Simulation summary

HSE06 (VASP, on relaxed structures, hybrid on mesh: True, spin orbit: False) run on Ge atom moving along O-Si⁴⁺-O around site no. 17 (Si-O-Si bridges of 142° and 165°) at the interface between Si(001) and SiO2 in structural model A under a strain of -0.2% finished: hopping barrier = 0.85 eV
DFT-HSE06 run on B hopping along Si²⁺-O-Si⁴⁺ at a Si(001)/SiO2 interface, model B (across 22: Si-O-Si 151°) with charge +1 finished: hopping barrier = 2.04 eV
r2SCAN (CP2K, on a learned potential's structure) run on Si hopping along O-Si⁴⁺-O at a Si(110)/SiO2 interface, model D (around 29: Si-O-Si 158° and 144°) finished: hopping barrier = 0.36 eV